Computed values

We ran PET-OMat-S (machine-learned potential) on a neutral Te vacancy in Mg2CdTeO6 (R3) (40-atom cell, from the pure elements) and found that its formation energy E<sub>f</sub> is 12.30 eV. We ran optB86b-vdW on the V<sub>Te</sub> (q = 0) defect (next to 3 Ga) in Ga<sub>2</sub>AlTe<sub>3</sub> (C2/m, #12) (36-atom cell, μ<sub>i</sub> = μ<sub>i</sub>(pure element)) (remark: doubtful: it includes the strain energy of another functional's geometry) and found that its formation energy E<sub>f</sub> is 2.21 eV. When the V<sub>Zr</sub> (q = 0) defect in ZrNb<sub>3</sub>C<sub>4</sub> (R-3m, #166) (32-atom cell, μ<sub>i</sub> = μ<sub>i</sub>(pure element)) is calculated with BEEF-vdW, the formation energy E<sub>f</sub> is 6.20 eV. We ran PET-OMat-S (machine-learned potential) on a neutral Ru vacancy in LaRu2GeP (I4mm) (25-atom cell, from the pure elements) and found that its formation energy E<sub>f</sub> is 1.57 eV.